First-principles data

r2SCAN gives GeSnSTe (#123) (at 4 GPa) a volume of 25 Å³ per atom.